Ca5Mn4O9 (Cm) by r²SCAN+U → elastic constant (C44) 59.8 GPa, elastic constant (C55) 65.7 GPa, elastic constant (C66) 75.2 GPa, elastic constant (C15) -8.9 GPa, elastic constant (C25) 13.5 GPa, elastic constant (C35) -4.2 GPa